Computed values

crystal  space group  functional  remark  result
Cs4La6OsBr13  P-1  r2SCAN+rVV10  -  minimum lanthanum–osmium bond distance d_min 2.71 angstrom; minimum lanthanum–bromine bond distance d_min 3.02 angstrom; minimum cesium–bromine bond distance d_min 3.64 angstrom
Ba3Ho2OsO9  P-3m1  HSE06  4f levels left out  calculated direct gap Eg^dir 1.16 eV